[harmonic transition-state theory on r2SCAN+rVV10//rev-vdW-DF2] reaction Mo(N(CH3)2)4* → Mo(N(CH3)2)3* + N(CH3)2* on Mo(110) precovered with 3.4 C2H5 per nm², cell cross-section 1.75 nm^2 (remark: the same calculation in rev-vdW-DF2 missed its lab check on clean surfaces' barriers; may be too fast, as any rise to the separated fragments isn't counted): log10 of the forward rate constant in s⁻¹ (200 °C) = 8.7, log10 of the forward rate constant in s⁻¹ (300 °C) = 9.5, log10 of the forward rate constant in s⁻¹ (400 °C) = 10.1, log10 of the reaction probability per collision from the gas (300 °C, if the layer doesn't block it) = 0.0
[harmonic transition-state theory on RPBE//rev-vdW-DF2] N2H4* + O* → NH2NH* + OH* on W(110) (remark: the barrier may be too low, as DFT didn't follow the whole path): log10 of the forward rate constant in s⁻¹ (200 °C, per site at unit coverages) = 7.1, log10 of the forward rate constant in s⁻¹ (300 °C, per site at unit coverages) = 8.0, log10 of the forward rate constant in s⁻¹ (400 °C, per site at unit coverages) = 8.7, log10 of the backward rate constant in s⁻¹ (300 °C, per site at unit coverages) = 8.7